{"formula": "cubic AuLi3(110)", "sg": "Fm-3m", "case": "11.0 Å film", "xc": "PBEsol", "mean distance to the nearest neighbour [Å]": 2.643, "distance between the film's outermost nuclei [Å]": 9.188, "shortest distance between two atoms [Å]": 2.577}
{"formula": "alpha-MoB(110)", "case": "5.5 Å film", "xc": "PBE", "mean distance to the nearest neighbour [Å]": 2.048, "distance between the film's outermost nuclei [Å]": 4.385, "shortest distance between two atoms [Å]": 1.804}
{"formula": "Ta3NbS8", "case": "sheet", "xc": "PBEsol", "mean distance to the nearest neighbour [Å]": 2.456, "height between the outermost atoms [Å]": 3.132, "lattice constant a [Å]": 6.600, "mean distance from Ta to its 6 nearest neighbours [Å]": 2.459, "mean distance from Nb to its 6 nearest neighbours [Å]": 2.466}
{"formula": "CsI", "case": "(001) film, about 12 Å thick, with Rb for the outermost Cs", "xc": "r²SCAN", "mean distance to the nearest neighbour [Å]": 3.761, "height between the outermost atoms [Å]": 7.654, "distance from a replaced site to the nearest atom of the rest of the film [Å]": 3.695}
{"formula": "monoclinic ordered In0.2Ga0.4Al0.4As(010)", "sg": "Cm", "case": "4.1 Å film", "xc": "PBE", "mean distance to the nearest neighbour [Å]": 2.451, "distance between the film's outermost nuclei [Å]": 2.725, "shortest distance between two atoms [Å]": 2.421}
{"formula": "SiSSe", "sg": "P3m1", "case": "sheet, 5 layers", "xc": "r²SCAN+D3(BJ)", "mean distance to the nearest neighbour [Å]": 2.368, "height between the outermost atoms [Å]": 26.77, "mean spacing of the layers [Å]": 6.009}
{"formula": "HfTiN", "sg": "Cmmm", "case": "(010) surface, 11.2 Å film", "xc": "r²SCAN", "mean distance to the nearest neighbour [Å]": 2.127, "distance between the film's outermost nuclei [Å]": 10.33, "shortest distance between two atoms [Å]": 2.084}
{"formula": "tetragonal GaNi2CeAs(100)", "sg": "I4mm", "case": "4.1 Å film", "xc": "PBEsol", "mean distance to the nearest neighbour [Å]": 2.365, "distance between the film's outermost nuclei [Å]": 3.141, "shortest distance between two atoms [Å]": 2.336}
{"formula": "rhombohedral Bi", "sg": "R-3m", "case": "(0001) surface, 11.6 Å film", "xc": "PBEsol", "mean distance to the nearest neighbour [Å]": 3.067, "distance between the film's outermost nuclei [Å]": 9.463, "shortest distance between two atoms [Å]": 3.065}
{"formula": "NaCl-type BiLu(001)", "case": "15.5 Å film", "xc": "PBE", "mean distance to the nearest neighbour [Å]": 3.063, "distance between the film's outermost nuclei [Å]": 12.79, "shortest distance between two atoms [Å]": 2.995}
{"formula": "δ-WN", "sg": "P-6m2", "case": "(11-20) surface, 5.7 Å film", "xc": "PBE", "mean distance to the nearest neighbour [Å]": 2.106, "distance between the film's outermost nuclei [Å]": 4.136, "shortest distance between two atoms [Å]": 2.087}
{"formula": "rocksalt InN(001)", "case": "20.9 Å film", "xc": "PBEsol", "mean distance to the nearest neighbour [Å]": 2.316, "distance between the film's outermost nuclei [Å]": 18.58, "shortest distance between two atoms [Å]": 2.302}
{"formula": "trigonal MnNb2(0001)", "sg": "P-3m1", "case": "8.5 Å film", "xc": "PBE", "remark": "doubtful", "mean distance to the nearest neighbour [Å]": 2.630, "distance between the film's outermost nuclei [Å]": 7.086, "shortest distance between two atoms [Å]": 2.591}
{"formula": "corundum-type Ga2O3(0001)", "case": "11.2 Å film", "xc": "PBEsol", "mean distance to the nearest neighbour [Å]": 1.889, "distance between the film's outermost nuclei [Å]": 9.137, "shortest distance between two atoms [Å]": 1.782}
{"formula": "monoclinic ZrHf2Se6", "sg": "C2/m", "case": "isolated sheet, 2 layers", "xc": "PBE+D3(BJ)", "mean distance to the nearest neighbour [Å]": 2.668, "height between the outermost atoms [Å]": 9.258, "mean spacing of the layers [Å]": 6.081}
{"formula": "alpha-Co(0001)", "case": "18.1 Å film", "xc": "PBE", "mean distance to the nearest neighbour [Å]": 2.448, "distance between the film's outermost nuclei [Å]": 16.04, "shortest distance between two atoms [Å]": 2.425}